Calculated properties

| Compound | System | Theory | Remark | Reaction energy (from the separated reactants to the adsorbed products) [eV] |
|---|---|---|---|---|
| a-HfO₂ with a surface OH coverage of 6.7 per nm² | reaction HfCl4 → HfCl3* + Cl* at a full inhibitor layer of pivalic acid (bound by tBuCOOH + OH* → C5H9O2* + H2O; 3.3 per nm²), slab cell with a surface area of 1.19 nm² | r2SCAN+rVV10 | not checked against measurements; a product has no bond to the surface, and might desorb; a surface atom is drawn up, over an unknown barrier; one patch of a glass that a learned potential made | -0.09 |